DFT results

HfOsP in P-62m, No. 189 by HSE06 (remark: not checked against measurements; the lattice has imaginary phonons at 295 K in one or more functionals) → ballistic conductance per unit area across the (0001) plane 0.595 ×10¹⁵ S/m², ballistic conductance per unit area across the (10-10) plane 0.297 ×10¹⁵ S/m², ballistic conductance per unit area across the (11-20) plane 0.295 ×10¹⁵ S/m², ballistic conductance per unit area across the (10-11) plane 0.529 ×10¹⁵ S/m², ballistic conductance per area, mean over all planes 0.425 ×10¹⁵ S/m²
Ca₂Pt₂Cd in Immm, No. 71 by r2SCAN (remark: not checked against measurements) → ballistic conductance per unit area across the (111) plane 0.556 ×10¹⁵ S/m², ballistic conductance per area, mean over all planes 0.513 ×10¹⁵ S/m²
ScPtGa in Pnma, No. 62 by PBEsol (remark: not checked against measurements) → ballistic conductance per unit area across the (111) plane 0.597 ×10¹⁵ S/m², ballistic conductance per area, mean over all planes 0.568 ×10¹⁵ S/m²